Computed values

1. monoclinic Pb3Ti2SnO9 (lead titanium tin oxide) [Cm]: revPBE (remark: doubtful: it includes the strain energy of another functional's geometry) formation energy per atom -1.81 eV atom⁻¹
2. Ca3AsSb [Pmm2]: LAK formation energy per atom -1.00 eV atom⁻¹
3. rhombohedral CaPdF6 (calcium palladium fluoride) [R-3]: PBE formation energy per atom -2.29 eV atom⁻¹
4. Mn3AgO6 [Cc]: PBE+U formation energy per atom -1.64 eV atom⁻¹
5. orthorhombic ZnBi2TiO6 (zinc bismuth titanium oxide) [Amm2]: PBE formation energy per atom -1.77 eV atom⁻¹
6. cubic Ga4PN3 [P-43m]: PBEsol formation energy per atom -0.29 eV atom⁻¹
7. γ-tin nitride: vdW-DF2 (remark: doubtful: it includes the strain energy of another functional's geometry) formation energy per atom 0.39 eV atom⁻¹
8. orthorhombic SnGeSi2O8 [Cmm2]: MACE-MPA-0+D3(BJ) (machine-learned potential) formation energy per atom -2.33 eV atom⁻¹